DFT results

Task: estimate the r2SCAN and r2SCAN+rVV10 result for PbBi$_{4}$Te$_{7}$ in P$\bar{3}$m1.
Answer: static dielectric constant κ 82.4

Q: What does r2SCAN+U+rVV10 give for MnSb2F12 in P-1?
A: The rms vibrational amplitude of manganese along a single axis at T = 298 K is 0.119 Å, the rms vibrational amplitude of antimony along a single axis at T = 298 K is 0.109 Å and the rms vibrational amplitude of fluorine along a single axis at T = 298 K is 0.144 Å.

Task: estimate the r2SCAN+rVV10 result for BaYCuTe2Se in Cmcm (at 300 K).
Answer: lattice thermal conductivity 2.0 W/m·K, lattice thermal conductivity without isotope scattering 2.0 W/m·K, κ$_{ph}$ with boundary scattering for 100 nm grains 1.5 W/m·K, lattice thermal diffusivity (D$_{lat}$) 1.4 mm²/s, constant-volume volumetric heat capacity ρc_v 1.41 MJ/(m³ K) and heat-capacity-weighted relative anharmonic linewidth (% of phonon frequency) 5.2

Task: estimate the r²SCAN result for wurtzstannite Cu$_{2}$MnGeSe$_{4}$ (T = 300 K).
Answer: cubic anharmonic force as a percentage of the harmonic force at classical thermal displacements 23, four-phonon scattering as a percentage of all scattering of heat-carrying phonons 13 and percentage of lattice thermal conductivity from wave-like tunnelling 3

Q: What does r2SCAN+U give for YFeW$_{2}$O$_{8}$ in P$\bar{1}$ (T = 300 K)?
A: The cubic anharmonic force as a percentage of the harmonic force at classical thermal displacements is 15, the four-phonon scattering as a percentage of all scattering of heat-carrying phonons is 7 and the percentage of lattice thermal conductivity from wave-like tunnelling is 16.

Q: What does r²SCAN give for Ta$_{9}$NbO$_{25}$ in I$\bar{4}$?
A: The static dielectric constant κ is 35.0.

Q: What does r2SCAN+rVV10 give for Zn$_{2}$TeSe in I$\bar{4}$2d?
A: The rms vibrational amplitude of zinc in the c direction at 298 K is 0.117 Å, the 298 K rms displacement ⟨u_⊥c²⟩^(1/2) of zinc atoms is 0.117 Å, the rms vibrational amplitude of tellurium in the c direction at 298 K is 0.100 Å, the 298 K rms displacement ⟨u_⊥c²⟩^(1/2) of tellurium atoms is 0.100 Å, the rms vibrational amplitude of selenium in the c direction at 298 K is 0.098 Å and the 298 K rms displacement ⟨u_⊥c²⟩^(1/2) of selenium atoms is 0.100 Å.

Task: estimate the HSE06 + SOC result for mobile holes (h⁺) in Ag$_{3}$HfF$_{7}$ in Cm (remark: The holes are so heavy that they may hop rather than move in bands, which the calculation assumes).
Answer: 900 K Seebeck coefficient when doped to 1e+18 carriers per cubic centimeter 878 μV/K, 900 K Seebeck coefficient when doped to 1e+19 carriers per cubic centimeter 680 μV/K, 900 K Seebeck coefficient when doped to 1e+20 carriers per cubic centimeter 482 μV/K and 900 K Seebeck coefficient when doped to 1e+21 carriers per cubic centimeter 282 μV/K